Computed values

Within rev-vdW-DF2, CH2C(CH2)NH adsorbed on Si-terminated NiSi2(111) is found to have a net Bader charge of the adsorbate of -1.34 e, a change in work function due to adsorption of one adsorbate per 1.15 nm² of -0.60 eV and an ω$_{max}$ of the adsorbate (harmonic) of 3335 1/cm.